DFT results

Formula	Case	Method	Remark	rms EPR linewidth ΔB_rms (whole pattern, In, Ga and H hyperfine structure) [mT]	Standard deviation of the complete electron paramagnetic resonance line shape from hyperfine coupling to all indium, gallium and hydrogen nuclei but the single largest contributor [mT]	Participation ratio P of the spin distribution (~170-atom cell, whole cell = 1)
amorphous InGaZnO4	interstitial H (charge 0; as H on metal; nearest metals Zn at 1.7 Å, Zn at 1.8 Å, In at 2.4 Å, Zn at 2.5 Å and In at 3.2 Å)	HSE06 on r2SCAN geometries	not checked against measurements; a learned potential made the glass; this form is never the stable one in HSE06	21.6	15.7	0.039